Simulation summary

* Ba8Rh2AsP in P-1: PET-OMat-S (machine-learned potential) shear modulus (Hill average) 10.47 GPa, Young's modulus (Hill average) 24.82 GPa, highest zone-centre vibration of the computed cell 199.2 cm⁻¹, energy of mixing from Ba4RhP and Ba4RhAs in the C2/m structure 0.298 meV/atom, Poisson's ratio (Hill average) 0.185, longitudinal speed of sound in a polycrystal 2.592 km/s
* MgCdHg6Se8 (magnesium cadmium mercury selenide) in Amm2, no. 38, neutral Se monovacancy (next to 1 Cd and 3 Hg), periodic cell with 32 atoms: r2SCAN meta-GGA mean outward shift of the defect site's first shell of neighbours -0.214 Å, largest shift of a host atom 2.196 Å